Computed values

Within HSE06-D3(BJ)//r2SCAN+rVV10, the reaction Sn-O-H* + SiCl4 → Sn-O-SiCl3* + HCl (next cycle's ligand exchange; following O-H* + SnCl4 → O-SnCl3* + HCl and then O-SnCl3* + H2O → O-SnCl2(OH)* + HCl and then O-SnCl2(OH)* + H2O → O-SnCl(OH)2* + HCl and then O-SnCl(OH)2* + H2O → O-Sn(OH)3* + HCl; the grafted Sn is bonded to one O and one OH of the surface) on SiO2(101) (α-cristobalite, 4.9 single silanols/nm²) (calculated in a cell of 1.63 square nanometers) (remark: not checked against measurements; the starting surface has a lower form) is found to have an E(pre-reaction complex) − E(surface) − E(gas-phase reactant) of -0.60 eV, a ΔE_rxn (separated reactants → separated products) of -0.64 eV, a reaction energy ΔE at the best site sampled, with reactants and products at infinite separation of -0.71 eV, an energy of reaction with all products still adsorbed, relative to the isolated reactants of -0.96 eV and an energy cost of releasing the product molecule from the surface into the gas phase of 0.31 eV.
Within optB88-vdW//rev-vdW-DF2, the reaction Si3H8* + F* → SiH3SiH2SiH2* + HF* on Mo/Si-terminated tetragonal MoSi2(110) (remark: the same calculation in rev-vdW-DF2 missed its lab check; an adsorbate has partly split) is found to have an activation barrier from reactants adsorbed at infinite separation of 1.27 eV.
Within r2SCAN+rVV10, the reaction O-H* + VCl4 → O-VCl3* + HCl (first ligand exchange) on hydroxylated m-HfO2(-111) (2.3 terminal OH nm⁻², 2.3 bridging OH nm⁻²) (cell cross-section 1.31 nm² parallel to the surface) (remark: other bonds change too) is found to have a zero-point correction to ΔE_rxn, from the separated reactants to the separated products of -0.11 eV.
The 12 O atoms (those within 4 Å of the defect) at an O vacancy holding one H (charge -1; as H on metal; the missing O was bonded to 1 In and 2 Ga; nearest metals Ga at 1.7 Å, Ga at 2.1 Å, Ga at 2.5 Å, In at 3.2 Å and In at 3.4 Å) in a-In–Ga–Zn–O with cation ratio In:Ga:Zn = 1:2:1 was studied in r2SCAN (remark: not checked against measurements; a learned potential made the glass; metals trap two of the electrons, and in HSE06 such forms are almost never as stable as charge +1; includes a lasting rearrangement of the glass; without the cell's charged background, about 0.2 eV higher per unit of positive charge), where its average initial-state O 1s BE shift vs. the same atoms in the defect-free cell equals -0.09 eV.
A P-on-In antisite defect adjacent to In-site Mg in InP (q = +1, point group Cs) was studied in PBEsol at r2SCAN's lattice (remark: further local modes may be missing), where its ⟨d(P–P)⟩ over 4 P neighbors of the defect P (64-site cell, single k-point) equals 2.266 Å and its average distance between the defect Mg and its 3 neighbouring P atoms in a supercell of 64 lattice sites sampled at a single k-point equals 2.521 Å.
gaseous HfF2(OH) (name: difluoro(hydroxo)hafnium) was studied in binary-encounter-Bethe (BEB) theory on G0W0 levels//ωB97X-D3(BJ) (remark: not checked against measurements), where its peak electron-impact TICS equals 8.76 Å² and its electron kinetic energy at the ionisation cross-section peak (E_peak) equals 94 eV.
Within HSE06 on r2SCAN geometries, an O atom (bonded to 2 In and 1 Ga; 2.69 Å from the defect) at an O vacancy holding one H (charge -1; as H on metal; the missing O was bonded to 2 In and 2 Ga; nearest metals Ga at 1.9 Å, In at 2.1 Å, In at 2.2 Å, Ga at 2.3 Å and Ga at 3.6 Å) in non-crystalline In-Ga oxide of metal composition In:Ga = 1:1 (remark: such values missed their lab check; a learned potential made the glass; metals trap two of the electrons, and in HSE06 such forms are almost never as stable as charge +1; the sign means little, as η is near 1) is found to have a ¹⁷O NMR quadrupolar coupling parameter C_Q of 3.88 MHz.
Al-site Mg in rhombohedral LaAlO3 (N↑ − N↓ equivalent to 2 μB at q = +1 and 1 μB at q = 0) was studied in HSE06 (remark: from an extrapolated curve; such values missed their lab check), where its reorganisation energy λ for q = +1, starting at the q = 0 equilibrium geometry equals 0.91 eV and its Huang–Rhys factor S for relaxation in charge state +1 from the geometry of charge state 0 equals 27.
Within transition-state theory on HSE06-D3(BJ)//r2SCAN+rVV10, the reaction O-H* + O-Ti(OMe)3* → (O)2Ti(OMe)2* + MeOH (later ligand exchange; following O-H* + Ti(OMe)4 → O-Ti(OMe)3* + MeOH; the grafted Ti is bonded to one O and one OH of the surface) on anatase TiO2(001) ALD starting surface with 4.7 terminal hydroxyls (OH) per nm² (cell cross-section 1.28 nm² parallel to the surface) (remark: r2SCAN+rVV10 missed its lab check on barriers; may be largely strain; the products lie above the transition state) is found to have a log10(k/s⁻¹) at 100 °C of 1.2, a log10(k/s⁻¹) at 200 °C of 3.4, a log10(k/s⁻¹) at 300 °C of 4.9 and a log10(k/s⁻¹) at 400 °C of 5.9.
Within HSE06 on r2SCAN geometries, an In atom (bonded to 5 O at 2.06 to 2.41 Å) in amorphous In-Ga-Zn oxide (In:Ga:Zn = 1:1:2) (defect-free, quenched sample 8) (remark: such values missed their lab check, which had only other elements; a learned potential made the glass) is found to have a ¹¹⁵In nuclear quadrupole coupling constant (C_Q) of -228 MHz.
Within r2SCAN, an O atom (bonded to 1 In, 1 Ga and 1 Zn; 3.17 Å from the defect) at an O vacancy holding one H (charge +1; as H on metal; the missing O was bonded to 2 In, 1 Ga and 1 Zn; nearest metals Ga at 1.6 Å, Zn at 2.1 Å, In at 2.4 Å, In at 2.5 Å and Ga at 3.2 Å) in a-In–Ga–Zn–O with cation ratio In:Ga:Zn = 4:1:1 (remark: not checked against measurements; a learned potential made the glass; without the cell's charged background, about 0.2 eV higher per unit of positive charge; with the core hole its sign may differ) is found to have a ΔEB(O 1s, initial state) with respect to the pristine-film O average of -0.22 eV and an initial-state chemical shift of the O 1s XPS binding energy from the same atom's defect-free value of -0.07 eV.
An O atom (bonded to 1 In and 2 Ga; 3.04 Å from the defect) at an O vacancy holding two H (charge 0; as two H on metals; the missing O was bonded to 1 In and 2 Ga; nearest metals Ga at 2.0 Å, Ga at 2.2 Å, In at 2.7 Å, In at 3.4 Å and In at 3.6 Å) in a-In–Ga–Zn–O with cation ratio In:Ga:Zn = 3:1:1 was studied in LAK on r2SCAN geometries (remark: such values missed their lab check; a learned potential made the glass), where its ¹⁷O NMR quadrupolar coupling parameter C_Q equals 5.20 MHz.
Within HSE06 on r2SCAN geometries, a Zn atom (neighbours O at 2.00, 2.03, 2.10 and 2.13 Å; H at 1.91 Å; nearest metal In at 2.97 Å; 1.91 Å from the defect) at interstitial H (charge -1; as H on metal; nearest metals Zn at 1.9 Å, In at 2.0 Å, Zn at 2.1 Å, Zn at 2.8 Å and In at 3.3 Å) in amorphous In-Zn oxide (In:Zn = 2:1) (remark: such values missed their lab check; a learned potential made the glass; usually not the lowest form at this charge; the sign means little, as η is near 1) is found to have a ⁶⁷Zn quadrupole coupling constant (C_Q) of 19.2 MHz and an electric field gradient asymmetry parameter of 0.97.
the reaction NiHCl* → NiCl* + H* on Al-terminated Ni2Al3(10-11) was studied in r2SCAN+rVV10//rev-vdW-DF2 (remark: this method puts whole depositions too far uphill), where its ΔrE for separately adsorbed species equals 0.06 eV.
Within HSE06 on r2SCAN geometries, interstitial Al at the perfect screw dislocation in Si in #227 (Burgers vector 1/2⟨110⟩, line along ⟨110⟩, core structure: glide set, reconstructed with a double period, one defect per 15.4 Å of line) (remark: the same calculation in r2SCAN missed its lab check) is found to have a binding energy to the dislocation (positive = attractive) for a mid-gap Fermi level, charge state 0 at the core and +1 in the bulk of 1.37 eV and a dislocation binding energy of the defect with charge +1, positive if attractive of 1.25 eV.
the reactant complex of the gas-phase abstraction Ti(N(CH3)2)2Cl2 + SiH3 → Ti(N(CH3)2)2Cl + SiH3Cl (doublet) was studied in PBE0-D3(BJ)//ωB97X-D3(BJ) (remark: not checked against measurements), where its enthalpy relative to the separated reactants at 298 K equals -22.6 kJ mol⁻¹.
Within r2SCAN+rVV10 on rev-vdW-DF2 geometries, an ordered monolayer of the carboxylic acid C9H18O2 (R-COOH → RCOO* + H*, R = octyl, H* on a surface anion) on bare La2O3(0001) in its hexagonal polymorph (molecular coverage 2.99 nm⁻², 2 per periodic cell) (remark: this kind of calculation missed its lab check; such changes were mostly too negative; includes a rearrangement of the surface) is found to have a coating-induced vacuum level shift without band bending of -0.80 eV.
Within optB88-vdW//rev-vdW-DF2, the reaction Si2H6* + Cl* → SiH3SiH2* + HCl* on Si-terminated Mo3Si(110) precovered with 8.9 Cl per nm² (1.35 nm² of surface per periodic cell) (remark: the same calculation in rev-vdW-DF2 missed its lab check on clean surfaces' barriers; the layer rearranges into a higher form than its reference, and a lower one may exist; the barrier may be too high, as the path starts above the reactants' lowest state; the surface itself rearranges) is found to have a reverse activation energy relative to the separately adsorbed products of 1.21 eV.
the aqueous cleavage of the Si-H bond of Si(OH)-H on an edge of a ten-atom cage cut from silicon and capped with H, as on a (100) face (a cluster model of silicon) by OH⁻ with N(CH3)4⁺ (3 extra explicit H2O, [preassociated etchant] = 1 M, associative mechanism) was studied in LC-ωPBE-D3(BJ)/SMD//B3LYP-D4 (remark: this method missed its lab check), where its ΔG of the reactant complex vs. separated reactants (25 °C) equals -18.7 kJ mol⁻¹, its ΔG_TS1 relative to the sum of the isolated reactants (Si–O bond making, T = 25 °C) equals 28.7 kJ mol⁻¹, its Gibbs free energy of the intermediate (adduct) relative to the separated reactants at 25 °C equals 8.8 kJ mol⁻¹, its ΔG‡ of TS2 (Si–H scission with H transfer, 25 °C) measured from the separated reactants equals 32.2 kJ mol⁻¹ and its Gibbs free energy of the product complex relative to the separated reactants at 25 °C equals -91.2 kJ mol⁻¹.
RhF6 adsorbed on Si-precovered Rh(111) with 9.9 Si atoms per nm² (1.01 nm² of surface per periodic cell) was studied in rev-vdW-DF2 (remark: an adsorbed state may be short-lived; it may split as it lands), where its net QTAIM charge on the adsorbate equals -2.55 e, its adsorption-induced work function shift Δφ equals 1.49 eV and its highest adsorbate normal-mode frequency (harmonic approximation) equals 628 cm⁻¹.
Within PBEsol, 4-atom Bi cluster on a free-standing MoS2 monolayer with 1/16 of the top-layer S atoms removed (lowest-energy geometry found, no chemical reaction with the support) (remark: the same calculation in r2SCAN+rVV10 missed its lab check) is found to have an Eb = (E_slab + n E_atom − E_cluster/slab)/n of 2.68 eV.
the reaction CrO2Cl2(g) + Si2Cl6(g) → CrO2(SiCl3)Cl(g) + SiCl4(g) was studied in ωB97X-D3(BJ), where its length of the reacting Cr–Cl bond in the first reactant equals 2.11 Å, its Mayer bond order (MBO) of the reactive Cr–Cl bond in the first reactant equals 1.05, its Cr partial charge in the first reactant (Hirshfeld scheme) equals 0.70 e, its reacting Si–Si bond distance in reactant 2 equals 2.31 Å, its Mayer bond order of the reacting Si–Si bond in the second reactant equals 0.90 and its Hirshfeld atomic charge of Si at the reaction center in reactant 2 equals 0.24 e.
Within rev-vdW-DF2, the band of the O-H stretch of hydrogen-bonded OH bonded to two Zn (one mode per cell) at the reacting site after the step O-HfCl3* + H2O → O-HfCl2(OH)* + HCl (earlier: HfCl4 binds at O-H and loses Cl as HCl) on amorphous InGaZnO4 with 6.9 OH per nm² (1.2 nm² cell) (remark: such values missed their lab check in r2SCAN+rVV10; one small patch, and a learned potential made the glass; other bonds also changed, which the equation doesn't show; the product may have lower forms) is found to have a harmonic normal-mode frequency of 3360 cm⁻¹.
An O atom (of a hydroxyl; neighbours In at 2.26 Å (which has 5 O), In at 2.26 Å (6 O), In at 2.30 Å (5 O); H at 1.020 Å; 1.02 Å from the defect) at interstitial H (charge +1; as a hydroxyl; nearest metals In at 2.6 Å, In at 2.6 Å, In at 2.6 Å, In at 2.8 Å and Zn at 2.8 Å) in non-crystalline In-Zn oxide of metal composition In:Zn = 5:1 was studied in HSE06 ΔSCF on r2SCAN geometries (remark: a learned potential made the glass; includes a lasting rearrangement of the glass; without the cell's charged background, about 0.2 eV higher per unit of positive charge), where its oxygen 1s core-level binding energy minus its mean value in the film without defects equals 1.00 eV.
Ga-site Mg adjacent to an As-on-Ga antisite defect in GaAs (charge +1, atom: As with 3 Ga at 2.42 to 2.43 Å and 1 Mg at 2.53 Å, 2.5 Å from the defect) was studied in HSE06 ΔSCF on r2SCAN geometries (remark: such values missed their lab check; one k-point can split like atoms by about 0.3 eV), where its change in arsenic 3d binding energy from its perfect-crystal value equals -0.32 eV.
the reaction NH3* + O* → NH2* + OH* on Ir(111) precovered with 6.8 CN per nm² (1.03 nm² of surface per periodic cell) was studied in optB88-vdW//rev-vdW-DF2 (remark: not checked against measurements; the layer rearranges into a higher form than its reference, and a lower one may exist; the search may have missed a lower arrangement of the layer), where its ΔrE for separately adsorbed species equals 1.00 eV.
Mg on Ga's site next to Mn on Ga's site in wurtzite GaN in P63mc (charge -1, Cs symmetry, local vibrational mode: the 2nd highest of 4, in a phonon gap) was studied in r2SCAN (remark: its lab check passed, but had no case like this), where its change in harmonic vibrational wavenumber when magnesium-26 replaces magnesium-24 in the defect center equals -5.6 cm⁻¹.
P in an interstitial position in alpha-Al2O3 was studied in r2SCAN (remark: the guest may have taken a host atom's site), where its phosphorus Bader net charge at a total defect charge of -3 equals -2.30 e.
heavily Mo-doped In2O3 (Ia-3) with 3.12% substitution on the In sublattice (9.5×10²⁰ cm⁻³) (neutral dopant in a periodic supercell, site coordinated by 6 O, undoped r2SCAN lattice parameters, site symmetry -3, without SOC) was studied in TASK on r2SCAN geometries (remark: not checked against measurements; another form is close in energy, and other methods may prefer it), where its projection of the CBM state onto Mo equals 5.8 % and its spin splitting at the bottom of the conduction band (E_minority − E_majority) equals -0.002 eV.
An In atom (bonded to 5 O; 3.59 Å from the defect) at an O vacancy (charge 0; the missing O was bonded to 2 In and 1 Ga; nearest metals In at 1.9 Å, In at 2.1 Å, Ga at 2.2 Å, In at 3.6 Å and In at 3.6 Å) in non-crystalline In-Ga oxide of metal composition In:Ga = 2:1 was studied in LAK on r2SCAN geometries (remark: such values missed their lab check, which had only other elements; a learned potential made the glass; it may ionize in a larger cell), where its ¹¹⁵In nuclear quadrupole coupling constant (C_Q) equals -262 MHz.
Within rev-vdW-DF2//r2SCAN+rVV10, the etch step (*N)2Si(OH)2 + H2O(g) + H2O(g) → (*N)Si(OH)3 + *NH + H2O(g) (H2O breaking the Si-N back bond, with a second H2O as the proton's relay; once the site has reacted with 1 H2O) on β-Si3N4(10-10) surface with 4.5 NH2 groups and 4.5 NH groups per nm² (computational cell spanning 1.32 nm² in the surface plane) (remark: not checked against measurements; a better way to the gas may need less) is found to have an energy required to desorb the volatile reaction product of 0.47 eV.
The reaction Sn(CH3COO)4* → Sn vacancy + Sn(CH3COO)4(g) at a top Sn atom (originally bonded to 6 F) on SnF4 (001) surface (simulation cell with a 1.65 nm² cross-section parallel to the surface) was studied in ωB97M-V//r2SCAN+rVV10 (remark: not checked against measurements), where its energy required for desorption of the etch product equals 4.18 eV.